First-principles data

According to r2SCAN meta-GGA, Al5Sc4La in R-3m, no. 166 (no spin) has a calculated VBM–CBM gap of 0.0 eV.

According to r2SCAN meta-GGA, ZnSO4 in P-42_1c, no. 114 (no spin) has a calculated VBM–CBM gap of 5.3 eV.

At the HSE06 hybrid DFT level, Tl2SiTe3 in P-1, no. 2 shows a calculated VBM–CBM gap of 1.1 eV.

According to HSE06+D3, CsNbS2 in P63/mmc has a calculated VBM–CBM gap of 0.4 eV.

At the HSE06 hybrid DFT level, Li2TeI6 in P-31m shows a calculated VBM–CBM gap of 2.3 eV.

According to HSE06 hybrid DFT, CuTbBaS3 in Cmcm, no. 63 (remark: 4f levels left out) has a calculated VBM–CBM gap of 2.0 eV.

According to HSE06 hybrid DFT, GaMgLiH6 in P4_2nm, no. 102 has a calculated VBM–CBM gap of 2.7 eV.

At the r2SCAN+U level, MnRbCl3 in Pm-3m, no. 221 shows a calculated VBM–CBM gap of 4.7 eV.

At the r2SCANh level, BaGeTeO6 in P312, no. 149 shows a calculated VBM–CBM gap of 5.0 eV.

At the DFT (PBE) level, Cs2MnCrO4 in C2221 shows a calculated VBM–CBM gap of 0.5 eV.

When SiO2 (amorphous, fused silica) is measured, the band gap is 8.9 eV. According to r2SCAN meta-GGA, CHA-type SiO2 has a calculated VBM–CBM gap of 6.6 eV.

At the HSE06 hybrid DFT level, Hf3Rb4O8 in R-3m, no. 166 shows a calculated VBM–CBM gap of 4.2 eV.